clean TiN(100) surface, reaction [C3H3N2]* + Ru(EtCp)2 → EtCp* + [C3H3N2]Ru(EtCp)* (Ru(EtCp)2 = bis(ethylcyclopentadienyl)ruthenium) at a full inhibitor layer of imidazole (bound by imidazole → C3H3N2* + ½ H2; 3.9 per nm²), less one molecule per cell,, in-plane cell area 1.78 nm², pressure of the gas 10 Pa / transition-state theory on r2SCAN+rVV10 (remark: not checked against measurements; a lower path may exist; from a constrained structure, not a true saddle; the constraint may raise the top; with estimated vibrations) / Arrhenius activation energy of the reaction from the adsorbed state (250 °C): 1.74 eV / log10 of the prefactor of the reaction from the adsorbed state in s⁻¹ (250 °C): 13.1 / log10 of the rate constant of the reaction from the adsorbed state in s⁻¹ (250 °C): -3.7 / log10 of the reverse rate constant in s⁻¹ (250 °C): 8.8 / log10 of the forward rate per site in s⁻¹, ignoring the reverse reaction (250 °C): -3.8
amorphous HfO2 with 6.7 OH per nm², reaction O-H* + ZnEt2 → O-ZnEt* + C2H6 (ZnEt2 = diethylzinc), 1.19 nm² cell, gas at 10 Pa / transition-state theory on rev-vdW-DF2//r2SCAN+rVV10 (remark: this method missed its lab check on sticking probabilities; one patch of a glass that a learned potential made) / Arrhenius activation energy of the reaction from the adsorbed state (250 °C): 0.47 eV / log10 of the rate constant of the reaction from the adsorbed state in s⁻¹ (250 °C): 7.5 / log10 of the reverse rate constant in s⁻¹ (250 °C): -2.6 / log10 of the reaction probability per collision (250 °C): -3.4